Computed values

compound  space group  case  theory  result
AuGaS2 (gold gallium sulfide)  R-3m  at 300 K  r2SCAN  median speed (heat carriers along the best direction) 3.2 km/s; median lifetime (heat carriers along the best direction) 24 ps
Bi3Mg2Sb3O14  R-3m  -  r2SCAN  formation energy -1.78 eV/atom